When Ge1 Ni2 Pt2 Si3 (Pm, monoclinic) is calculated with revPBE, the mean density of states in a window of roughly ±0.2 eV centred on E_F is 0.270 states/eV per atom.

When HfSi3C2Ge2 (P3m1) (at 8 GPa) is calculated with PBE, the mean density of states in a window of roughly ±0.2 eV centred on E_F is 0.254 states/eV per atom.

When N2 Pb1 Ti1 (R-3m, rhombohedral) is calculated with PBE, the mean density of states in a window of roughly ±0.2 eV centred on E_F is 0.157 states/eV per atom and the Fermi velocity averaged over the Fermi surface is 2.950 10⁵ m/s.

We ran r2SCAN+rVV10 on Mo1 S4 Sn1 (P2/m, monoclinic) and found that its mean density of states in a window of roughly ±0.2 eV centred on E_F is 0.388 states/eV per atom.

We ran PBEsol on VWN2 (Imm2) (-1% uniaxial strain along [100]) and found that its mean density of states in a window of roughly ±0.2 eV centred on E_F is 0.487 states/eV per atom, its Fermi velocity averaged over the Fermi surface is 4.202 10⁵ m/s, its total energy per atom referenced to zero strain is 1.874 meV/atom and its σ_uniaxial (tensile > 0) is -6.629 GPa.

When 1T-rhodium ditelluride (P-3m1, trigonal) is calculated with PBE, the mean density of states in a window of roughly ±0.2 eV centred on E_F is 0.668 states/eV per atom and the Fermi velocity averaged over the Fermi surface is 4.837 10⁵ m/s.

We ran SCAN on Mn1 Re1 Sb2 Yb1 (P3m1, trigonal) (+0.75% uniaxial strain along [0001]) (remark: doubtful; 4f moments left out) and found that its mean density of states in a window of roughly ±0.2 eV centred on E_F is 0.576 states/eV per atom, its spin polarization ratio near the Fermi energy is 44.08 % and its maximum local spin moment is 3.243 Bohr magnetons.

When CuAsF4 (Cmmm) (at 8 GPa) is calculated with BLYP, the mean density of states in a window of roughly ±0.2 eV centred on E_F is 0.481 states/eV per atom and the maximum local spin moment is 0.000 Bohr magnetons.

We ran LAK on Al2 Cu1 Ni1 (Cm, monoclinic) and found that its mean density of states in a window of roughly ±0.2 eV centred on E_F is 0.226 states/eV per atom and its Fermi velocity averaged over the Fermi surface is 8.405 10⁵ m/s.

When orthorhombic cobalt diantimonide is calculated with r2SCAN, the mean density of states in a window of roughly ±0.2 eV centred on E_F is 0.270 states/eV per atom.

We ran PBEsol on Co3SeSn2Te (R3m) (-4.5% biaxial strain in the (10-10) plane, other dimensions held) and found that its mean density of states in a window of roughly ±0.2 eV centred on E_F is 0.647 states/eV per atom, its maximum local spin moment is 0.000 Bohr magnetons, its total energy per atom referenced to zero strain is 64.67 meV/atom and its average of the two in-plane principal stresses (tension taken as positive) is -15.53 GPa.

We ran PBEsol on Ir6PtNi (P-6m2) and found that its mean density of states in a window of roughly ±0.2 eV centred on E_F is 1.709 states/eV per atom.

We ran PBE+D3(BJ) on S4 Ta1 W1 (P-6m2, hexagonal) (-1.5% biaxial strain in the (0001) plane) and found that its mean density of states in a window of roughly ±0.2 eV centred on E_F is 0.382 states/eV per atom, its total energy per atom referenced to zero strain is 7.590 meV/atom and its average of the two in-plane principal stresses (tension taken as positive) is -4.441 GPa.

When Ag1 O6 Sc1 V2 (P4/mmm, tetragonal) is calculated with PBEsol, the mean density of states in a window of roughly ±0.2 eV centred on E_F is 0.384 states/eV per atom and the spin polarization ratio near the Fermi energy is 51.53 %.

When hcp yttrium is calculated with PBEsol (remark: doubtful), the mean density of states in a window of roughly ±0.2 eV centred on E_F is 1.938 states/eV per atom.

We ran revTPSS on Al1 Cu1 Rh1 (P3m1, trigonal) (at 9 GPa) and found that its mean density of states in a window of roughly ±0.2 eV centred on E_F is 0.431 states/eV per atom and its Fermi velocity averaged over the Fermi surface is 5.802 10⁵ m/s.